Calculated properties

1. KNa2At3 [P-3m1]: r²SCAN+SOC formation energy per atom -1.24 eV per atom
2. Ga3PAsSb [Cm]: LDA formation energy per atom -0.25 eV per atom
3. InRhRuTi [F-43m]: revTPSS formation energy per atom -0.59 eV per atom
4. AgK2Sb [Cmcm]: r2SCAN formation energy per atom -0.50 eV per atom
5. GaV4Si [P4/mmm]: HSE06 formation energy per atom -0.42 eV per atom
6. PtTaZr [P4/nmm]: r2SCAN formation energy per atom -0.53 eV per atom
7. NbZr4ScSi4 [P4/m]: WC (remark: doubtful: it includes the strain energy of another functional's geometry) formation energy per atom -0.90 eV per atom
8. Sc3SbS3 [Cm]: rMS-RPBEl (remark: doubtful: it includes the strain energy of another functional's geometry) formation energy per atom -1.27 eV per atom
9. Rb2MgSnSe4 [I-4]: r²SCAN+D3(BJ)-ATM (remark: doubtful: it includes the strain energy of another functional's geometry) formation energy per atom -1.16 eV per atom
10. Al3AuP4 [P3m1]: PBEsol formation energy per atom -0.32 eV per atom
11. Al5Cu [P2/m]: PET-OMat-S (machine-learned potential) formation energy per atom -0.03 eV per atom
12. Ga3As2Sb [P3m1]: r2SCAN formation energy per atom -0.35 eV per atom
13. In2Zn3O6 [R3m]: SevenNet-l3i5 (machine-learned potential) formation energy per atom -1.44 eV per atom
14. Ag4Sn2S2TeSe3 [P1]: PBEsol formation energy per atom -0.18 eV per atom
15. Ga3NiSc3Ge2 [P-62m]: BEEF-vdW formation energy per atom -0.64 eV per atom
16. Pb4S2SeTe [I-4m2]: HSE06 formation energy per atom -0.51 eV per atom